According to HISS, the C-vacancy pair (C_{Si}–V_{N}) in beta-Si3N4 (N site surrounded by 3 Si atoms averaging 1.73 Å away, m_tot(q = +3) = 0 μB, m_tot(q = +2) = 1 μB) (remark: one charge is never the lowest (negative U); the carrier changes its orbital on the way; such barriers missed their lab check, and real ones can be far lower) has a Marcus electron-capture barrier, q = +3 of 0.99 eV, a classical hole trapping barrier from configuration-coordinate potential energy curves, defect charge +2 before capture of 0.01 eV and a Marcus barrier for hole capture in charge state +2 of 0.00 eV.